Calculated properties

Task: estimate the PBEsol result for an ordered alloy formed by replacing 1 out of every 16 Si atoms with B in silicon (Si) in #227 (F-43m Si15B cell, zero net charge, (111)[11-2] shear deformation with all other strains free to relax).
Answer: shear component of the Cauchy stress at an imposed shear strain of 35% 6.52 GPa

Task: estimate the HSE06 result for a defect pair of a Mg-on-Si substitution and a N-site vacancy in β-silicon nitride (charge -2, spin 1/2, on the N site with 3 Si at a mean 1.73 Å, about Cs symmetry, nucleus: N with 3 Si at 1.72 to 1.78 Å, 1.78 Å from the atom with the most spin).
Answer: isotropic hyperfine parameter A_iso of ¹⁴N 7.94 MHz, b(¹⁴N) in A∥ = a + 2b 0.62 MHz, ¹⁴N quadrupole coupling constant e²qQ/h -2.36 MHz, EFG asymmetry parameter η 0.06, site spin magnetisation (Voronoi-cell integration) 0.011 electrons and s-projected spin magnetization within the atom's PAW sphere 0.002 electrons

Q: What does DD-PBE0 give for H interstitial in amorphous In-Ga-O (In:Ga = 3:1) (average over samples, Fermi energy at the conduction band bottom, with respect to ½H2) (remark: a learned potential made the glass; not checked against measurements)?
A: The E_f at the most stable site (q = +1) is -1.03 eV and the E_form at the most stable site (q = -1, hydride only for q = -1) is 0.70 eV.

Task: estimate the CCSD(T)//ωB97X-D3(BJ) result for the vapor-phase ligand metathesis of MoF6 with BH3 giving MoHF5 and BH2F (remark: not checked against measurements).
Answer: molar reaction enthalpy ΔrH at T = 298 K -37.8 kJ mol⁻¹

Task: estimate the scalar-relativistic Hartree-Fock result for a free pair of neutral neon and gold atoms (lowest state found, classical two-body scattering using the repulsive portion of V(R), COM collision energy) (remark: not checked against measurements).
Answer: diffusion cross-section Q⁽¹⁾ at E = 100 eV 3.57 Å², diffusion cross-section Q⁽¹⁾ at E = 300 eV 2.16 Å², diffusion cross-section Q⁽¹⁾ at E = 1000 eV 1.11 Å² and diffusion cross-section Q⁽¹⁾ at E = 3000 eV 0.549 Å²

Q: What does rev-vdW-DF2 give for HN(CH3)2 adsorbed on Mo(111)?
A: The shortest adsorbate-to-substrate N–Mo bond distance is 2.30 Å and the d_C–N of the adsorbed species is 1.48 Å.

Q: What does HSE06 on r²SCAN geometries give for a Ga atom (bonded to 4 O; 3.29 Å from the defect) at interstitial H (charge -1; as H on metal; nearest metals Zn at 1.9 Å, In at 2.0 Å, In at 2.2 Å, Zn at 3.2 Å and Ga at 3.3 Å) in a-In–Ga–Zn–O with cation ratio In:Ga:Zn = 5:1:6 (remark: such values missed their lab check; a learned potential made the glass; usually not the lowest form at this charge)?
A: The C_Q(⁷¹Ga) is 18.6 MHz.

Task: estimate the r²SCAN-D4//ωB97X-D3(BJ) result for dissociative ionization of gaseous MoOFCl into MoOCl + F⁺ + 2 e⁻ by electron impact (remark: not checked against measurements).
Answer: thermochemical threshold at 0 K 23.20 eV

Task: estimate the transition-state theory on r²SCAN+rVV10 (no better than guessing on published processes) result for the initial uptake of tricarbonyl(2,3-dimethylbutadiene)ruthenium after the inhibitor acetylacetone (enol) (100 Pa; a layer with a one-molecule gap in each cell wherever it stays) on clean TiN(100) versus NH2/NH-terminated amorphous Si3N4 (4.3 and 4.3 nm⁻², respectively) (P_prec = 10 Pa) (remark: this method missed its lab check on sticking probabilities; first steps on ideal surfaces, not a film's selectivity; one patch of a glass that a learned potential made; the limits are for a further step that takes 1 s or no time; the slab has a lower form; this approach missed its lab check on selectivity; uptake on TiN(100) may be too low).
Answer: lower limit of the base-10 logarithm of the rate of uptake on TiN(100) relative to that on Si3N4 at 150 °C 0.1, lower limit of the base-10 logarithm of the rate of uptake on TiN(100) relative to that on Si3N4 at 250 °C -3.0, lower limit of the base-10 logarithm of the rate of uptake on TiN(100) relative to that on Si3N4 at 350 °C -5.0, upper-bound log10 uptake-rate ratio TiN(100)/Si3N4 at 150 °C 2.6, upper-bound log10 uptake-rate ratio TiN(100)/Si3N4 at 250 °C 1.6 and upper-bound log10 uptake-rate ratio TiN(100)/Si3N4 at 350 °C 1.0

Q: What does r²SCAN give for an O atom (bonded to 3 Ga; 2.86 Å from the defect) at interstitial H (charge -1; as H on metal; nearest metals Ga at 1.5 Å, Ga at 2.9 Å, Ga at 2.9 Å, Ga at 3.0 Å and Ga at 3.3 Å) in Ga2O3 (amorphous) (remark: such values missed their lab check; a learned potential made the glass; usually not the lowest form at this charge)?
A: The C_Q(¹⁷O) is 4.84 MHz and the EFG asymmetry parameter η is 0.78.

Q: What does HSE06 give for B on C's site next to Mg on C's site in C in Fd-3m (in its lowest form at each charge)?
A: The P_min (q = 0), lowest principal value of the elastic dipole tensor Pij (P > 0 for expansion) is 26.9 eV, the second-largest principal component of the elastic dipole tensor for charge state 0 (positive if the defect expands the lattice) is 29.7 eV and the largest eigenvalue of the defect force-dipole tensor at charge 0 (positive when the defect expands the lattice) is 38.4 eV.

Task: estimate the HSE06 on r²SCAN geometries result for an O atom (bonded to 2 In and 1 Ga; to 3 In and 1 Ga without the defect; 3.32 Å from the defect) at an O vacancy (charge 0; the missing O was bonded to 2 In and 1 Ga; nearest metals In at 1.7 Å, In at 1.8 Å, Ga at 2.2 Å, In at 3.6 Å and Zn at 3.8 Å) in a-In–Ga–Zn–O with cation ratio In:Ga:Zn = 10:1:1 (remark: such values missed their lab check; a learned potential made the glass; it may ionize in a larger cell).
Answer: C_Q(¹⁷O) 2.04 MHz

Task: estimate the rev-vdW-DF2 result for subsurface F_i in NiSi2(111) (Si termination) (2.0 F atoms/nm², lowest-energy site 2.58–5.16 Å below the surface).
Answer: h_F above the clean-surface top atomic plane -5.36 Å, shortest F–Si distance 2.37 Å, shortest F–Ni distance 2.78 Å and QTAIM charge of F -0.91 e

Task: estimate the PBEsol on rescaled r²SCAN geometries (VASP) result for interstitial He at the intrinsic stacking fault on (111) in AlSb in F-43m (charge 0, relative to its lowest site in the bulk) (remark: not checked against measurements).
Answer: site energy at 2.0 Å from the fault center toward the anion face, next to 3 Al and 3 Sb -0.111 eV

Q: What does transition-state theory on rev-vdW-DF2//r²SCAN+rVV10 give for RuO4 adsorbed on a full inhibitor layer of aniline (bound by aniline → C6H6N* + ½ H2; 1.9 per nm²), less one molecule per cell, on bare Ru(0001) (1.57 nm² cell) (remark: not checked against measurements; with estimated vibrations)?
A: The Arrhenius Ea for molecular desorption at 250 °C is 4.10 eV, the log10 of the first-order rate constant for molecular desorption in s⁻¹ at 150 °C is -31.1, the log10 of the first-order rate constant for molecular desorption in s⁻¹ at 250 °C is -21.7 and the log10 of the first-order rate constant for molecular desorption in s⁻¹ at 350 °C is -15.4.

Task: estimate the PBEsol result for wurtzite-structure GaN containing 16.7 at.% zinc and 8.33 at.% tantalum relative to total cations (stress-free, Ga36Zn8Ta4N48 SQS supercell, one configuration) (remark: not checked against measurements).
Answer: static dielectric constant perpendicular to c at fixed strain 11.23 and κ33 (static, fixed strain) 12.62

Q: What does LDA give for a 5-layer stack of MoS2 in AbA CaC BcB AbA BaB stacking (site letters run upward through the stack, cations lowercase and anions uppercase) (remark: not checked against measurements)?
A: The interplanar spacing across the van der Waals gap between layers 1 and 2 from the bottom is 2.893 Å, the interplanar spacing across the van der Waals gap between layers 2 and 3 from the bottom is 2.896 Å, the interplanar spacing across the van der Waals gap between layers 3 and 4 from the bottom is 2.898 Å and the interplanar spacing across the van der Waals gap between layers 4 and 5 from the bottom is 2.926 Å.

Q: What does RPA@PBEsol//r²SCAN+rVV10 give for HNMe2 adsorbed on hydroxylated monoclinic ZrO2(-111), with 4.5 bridging OH per nm² (non-dissociative adsorption, θ = 0.75 nm⁻²) (remark: not checked against measurements)?
A: The adsorption energy, defined as E(adsorbate/surface) − E(surface) − E(free adsorbate) is -1.25 eV.

Q: What does HSE06 on r²SCAN+rVV10 geometries give for HfO2:In (Pca2₁, 12.5% cation-site substitution, 3.12% of O sites vacant for charge balance) (mechanically free, single SQS configuration Hf28In4O62, uniform polarization flip, spacer layers turn polar and polar layers turn into spacers)?
A: The computed band gap (at the transition state) is 5.28 eV.

Q: What does r²SCAN+rVV10 on rescaled r²SCAN geometries give for a neutral Al-site vacancy in tetragonal Al3Ru2 in #139 (most stable Al vacancy, Al chemical potential set to that of the pure element) (remark: not checked against measurements)?
A: The E_f is 3.36 eV.

Task: estimate the ωB97M-V//ωB97X-D3(BJ) result for the gas-phase dissociative electron attachment e⁻ + GeMe3(OSiH3) → GeMe2(OSiH3)⁻ + CH3 (remark: not checked against measurements).
Answer: thermochemical threshold at 0 K 1.59 eV

Task: estimate the RPBE on rescaled rev-vdW-DF2 geometries result for the CoSi(100) slab with one F atom substituted at the Si site 3.0 Å below its Co/Si-terminated surface (F displaced from the lattice site after relaxation) (remark: the same calculation in rev-vdW-DF2 missed its lab check on pure metals).
Answer: energy of segregation from the corresponding site 4.4 Å deep to this site (negative if favorable) -0.27 eV

Task: estimate the ωB97X-D3(BJ) result for gaseous IF (name: iodine monofluoride).
Answer: Hirshfeld atomic charge of I 0.19 e and Hirshfeld atomic charge of F -0.19 e

Task: estimate the HSE06 (relaxed in HSE06) result for molecular O2 trapped interstitially in an amorphous In/Ga/Zn oxide, In:Ga:Zn = 3:1:1 (site: beside a void, form at q = 0: triplet O2, metal bonds: none on either O, EC − EF = 0 eV, reference: O2(g)) (remark: a learned potential made the glass; not checked against measurements, and a related check on crystals missed; without dispersion; one site in one model).
Answer: charged-state formation energy (q = 0) 0.89 eV, charged-state formation energy (q = -1) 1.03 eV and charged-state formation energy (q = -2) 0.84 eV